thermal Ru ALD on the Ru(0001) surface with bis(cyclopentadienyl)ruthenium as precursor and O2 followed by CH3OH as co-reactants, doses: 10 Pa for 2 s then 100 Pa for 10 s then 100 Pa for 10 s, with 5 s purges | a mean-field microkinetic model on RPBE//rev-vdW-DF2 (worse than guessing on published processes) (remark: this model missed its lab check; the model has no sink for the precursor's carbon, so any that stays limits growth; no growth of Ru, with solid RuO2 favoured; that may be false, as this functional puts deposition too far uphill) | net Ru growth per cycle (100 °C): 0.00 atoms/nm² | net Ru growth per cycle (200 °C): 0.00 atoms/nm² | net Ru growth per cycle (300 °C): -0.024 atoms/nm²
thermal ALD of RuSi on Ru/Si-terminated CsCl-type RuSi(110) from Ru(dmbd)(CO)3, then SiH2Cl2, doses: 10 Pa for 2 s then 100 Pa for 10 s, with 5 s purges, dmbd: 2,3-dimethylbutadiene | a mean-field microkinetic model on rev-vdW-DF2 (worse than guessing on published processes) (remark: this model missed its lab check; growth from the precursor alone may be false; the model has no sink for the precursor's carbon, so any that stays limits growth; some by-products' volatility is assumed; no growth of RuSi, with solid SiC favoured; that may be false, as this functional puts deposition too far uphill) | net Ru growth per cycle (100 °C): 0.00 atoms/nm² | net Si growth per cycle (100 °C): 0.00 atoms/nm²